DFT results

SevenNet-l3i5 (machine-learned potential) gives the Ti-Ta-W compound TiTaW (Imma) a polycrystalline shear modulus in the Voigt-Reuss-Hill approximation of 54.08 GPa and a Young's modulus (Voigt–Reuss–Hill average) of 147.8 GPa.
MACE-MPA-0 (machine-learned potential) predicts that ordered Sn₀.₅Si₀.₅O₂ (F-43m) (remark: without LO-TO splitting) has a highest Γ-point phonon frequency of 1032 cm-1.